Calculated properties

gallium on the silicon site near the interface of SiO2 on polar-face GaN, 1.3 Å into the amorphous SiO2 from interface 2, the N face, (000-1), of GaN against SiO2, at a site bonded to 1 N + 3 O by HISS (remark: one site in one model; shallow levels aren't counted) -> equilibrium trap charge state with the Fermi level at E_v of GaN 1 e, stable charge state for the Fermi level at the GaN conduction band minimum -1 e
H interstitial at Si3N4/polar GaN interfaces, 4.9 Å into the GaN from interface 2, the N face, (000-1), of GaN against Si3N4, bonded to 1 N at charge +1, bonded to 3 Ga at charge -1 by TASK (remark: one site in one model; shallow levels aren't counted) -> equilibrium trap charge state with the Fermi level at E_v of GaN 1 e, stable charge state for the Fermi level at the GaN conduction band minimum -1 e
an O vacancy near the interface of Al2SiO5 on GaN(0001), 3.3 Å into the amorphous Al2SiO5 from interface 2, the N face, (000-1), of GaN against Al2SiO5, at a site bonded to 1 Al + 1 Si by TASK (remark: one site in one model; shallow levels aren't counted; a nearby site is lower; a lower state of another sort isn't counted; includes a wider rearrangement of the stack; a lower structure may be missing) -> equilibrium trap charge state with the Fermi level at E_v of GaN 2 e, stable charge state for the Fermi level at the GaN conduction band minimum 0.00 e
V_N + F near the HfO2/GaN(0001) interface, 1.5 Å into the GaN from interface 1, the Ga face, (0001), of GaN against HfO2 by HISS (remark: one site in one model; shallow levels aren't counted; includes a wider rearrangement of the stack; its depth differs with its charge) -> equilibrium trap charge state with the Fermi level at E_v of GaN 2 e, stable charge state for the Fermi level at the GaN conduction band minimum 0.00 e
H interstitial near the interface of fully strained Al0.5Ga0.5N on GaN(0001), 5.1 Å into the GaN from interface 2, the N face, (000-1), of GaN against Al0.5Ga0.5N, bonded to 1 N at charge +1, bonded to 3 Ga at charge -1 by r²SCAN (remark: one site in one model; shallow levels aren't counted; its depth differs with its charge) -> equilibrium trap charge state with the Fermi level at E_v of GaN 1 e, stable charge state for the Fermi level at the GaN conduction band minimum -1 e
an O vacancy with added N near the interface of Al2O3 on GaN(0001), 1.1 Å into the amorphous Al2O3 from interface 2, the N face, (000-1), of GaN against Al2O3 by TASK (remark: one site in one model; shallow levels aren't counted) -> equilibrium trap charge state with the Fermi level at E_v of GaN 0.00 e, stable charge state for the Fermi level at the GaN conduction band minimum -1 e